Computed values

BiSbTe3 (space group P2_1/m, no. 11), (10-2) facet, top layer Te, then BiTe, Sb and Te by r2SCAN+rVV10 → E_surf 0.3 J m⁻²
chromium molybdenum fluoride CrMoF6 (space group R-3, no. 148), (01-12) facet, top layer F, then 2 F, from the bulk band edges by HSE → electron affinity χ 4.6 eV
LaY15O24 (space group C2), (011) surface, ending in 2 O over 4 O, from the bulk band edges by r²SCAN → valence band maximum below the vacuum level 6.1 eV
ordered Mg0.75Hg0.25S (space group Pmn2_1, no. 31), (110) facet, top layer HgS, then MgS by r²SCAN → out-of-plane displacement of outer sulfur atoms (positive away from the slab centre) 0.08 Å, out-of-plane displacement of outer mercury atoms (positive away from the slab centre) -0.44 Å
ordered CdSn0.5Si0.5P2 (space group I-4, no. 82), carbon on the phosphorus site, at the allowed chemical potentials that minimize its formation energy by r2SCAN with HSE06 band edges (remark: further charges may be stable) → formation energy at the VBM for charge state +3 3.25 eV, formation energy at the VBM for charge state +2 3.33 eV, formation energy at the VBM for charge state +1 3.61 eV, formation energy at the VBM for charge state 0 3.12 eV, formation energy at the VBM for charge state -1 3.27 eV
AsRuSb (space group Pmn2_1, no. 31), (011) facet, top layer Sb, then Sb and Ru, from the bulk band edges by HSE → electron affinity χ 4.3 eV
tantalum palladium selenide Ta2PdSe6 (space group C2/m, no. 12) by r2SCAN+rVV10 → layer thickness between outermost atomic planes 3.87 Å, bulk interlayer spacing 6.21 Å, minimum interlayer atom–atom distance 3.55 Å
Bi10O12(SeO4)3 (space group C2), (100) surface, ending in O over Bi, from the bulk band edges by r²SCAN → electron affinity χ 3.6 eV